Compound	Case	Method	Surface energy σ [J/m²]
(001)-oriented trirutile magnesium ditantalate surface	4.6 Å film	GGA-PBEsol	2.84